First-principles data

According to r2SCAN meta-GGA, KCuH3 (P6_3/mmc) has an E_form of -0.06 eV/atom.
According to r2SCAN meta-GGA, La2Cu2AlGa5 (Amm2) (-2.4% uniaxial strain along [001]) has an average volume per atom of 19.1 A^3/atom.